First-principles data

Task: estimate the PBE result for Al4AsPS3 [P-6m2].
Answer: c33 100.6 GPa, c44 1.74 GPa and highest Gamma-point phonon wavenumber of the calculated cell 389.6 1/cm

Task: estimate the PBEsol result for MgZnSn₂O₆ [R3, rhombohedral].
Answer: c33 219.0 GPa, c44 49.41 GPa, Hill-averaged Poisson ratio 0.320, longitudinal sound velocity vl (polycrystalline) 6.240 km s⁻¹, speed of sound (shear waves, polycrystal) 3.208 km s⁻¹ and Debye temperature from elastic constants 475.4 K

Q: What does LDA give for ScLaBiAlO₆ [R3, rhombohedral]?
A: The c33 is 224.9 GPa, the c44 is 91.77 GPa, the highest Gamma-point phonon wavenumber of the calculated cell is 735.8 1/cm, the E_mix (ref. ScBi₂AlO₆ and ScLa₂AlO₆, both R3) is 9.063 meV/atom, the Hill-averaged Poisson ratio is 0.274 and the longitudinal sound velocity vl (polycrystalline) is 6.114 km s⁻¹.

Q: What does PBE give for Hf₇ZrC₈ [P4/mmm, tetragonal]?
A: The c33 is 508.5 GPa, the c44 is 171.0 GPa and the Hill-averaged Poisson ratio is 0.195.

Q: What does PBEsol give for W₂MoN₃ [P-6m2, hexagonal]?
A: The c33 is 730.3 GPa, the c44 is 106.0 GPa, the Hill-averaged Poisson ratio is 0.311, the longitudinal sound velocity vl (polycrystalline) is 6.631 km s⁻¹, the speed of sound (shear waves, polycrystal) is 3.473 km s⁻¹ and the Debye temperature from elastic constants is 535.8 K.

Task: estimate the PBEsol result for Cu2NF [P-4m2].
Answer: c33 268.2 GPa, c44 6.71 GPa and Hill-averaged Poisson ratio 0.428

Q: What does r2SCAN give for ScZnAlO₄ [R3m, rhombohedral]?
A: The c33 is 315.1 GPa, the c44 is 67.09 GPa, the Hill-averaged Poisson ratio is 0.327, the longitudinal sound velocity vl (polycrystalline) is 8.118 km s⁻¹, the speed of sound (shear waves, polycrystal) is 4.114 km s⁻¹ and the Debye temperature from elastic constants is 621.6 K.

Task: estimate the PBEsol result for AuCuSn2 [P-3m1].
Answer: c33 175.2 GPa and c44 43.57 GPa

Task: estimate the PBE result for Li₂MgAg₄Zn [R-3m, rhombohedral].
Answer: c33 109.8 GPa and c44 16.14 GPa

Task: estimate the PBEsol result for Hf₂TiC₃ [P-3m1, trigonal].
Answer: c33 485.1 GPa and c44 202.2 GPa

Task: estimate the PBE result for CaZrO3 [P3m1].
Answer: c33 170.1 GPa, c44 78.87 GPa, Hill-averaged Poisson ratio 0.383, longitudinal sound velocity vl (polycrystalline) 6.359 km s⁻¹, speed of sound (shear waves, polycrystal) 2.770 km s⁻¹ and Debye temperature from elastic constants 396.9 K

Task: estimate the PBE result for W₂GeSi₃ [P4mm, tetragonal].
Answer: c33 465.9 GPa, c44 184.8 GPa, Hill-averaged Poisson ratio 0.171, longitudinal sound velocity vl (polycrystalline) 6.528 km s⁻¹, speed of sound (shear waves, polycrystal) 4.111 km s⁻¹ and Debye temperature from elastic constants 557.2 K